DFT results

[r2SCAN] Hf3Au2Al4 intermetallic (space group C2/m): average interband contribution to Im(ε) in the 800–2500 nm range = 30
[r2SCAN] Ba4Pd3Ga intermetallic (space group Pmm2): average interband contribution to Im(ε) in the 800–2500 nm range = 22
[r2SCAN] scandium platinum germanide (ScPt5Ge) (space group P4/mmm): average interband contribution to Im(ε) in the 800–2500 nm range = 16
[r²SCAN+rVV10] praseodymium titanium antimonide (Pr3TiSb5) (space group P6_3/mcm): average interband contribution to Im(ε) in the 800–2500 nm range = 23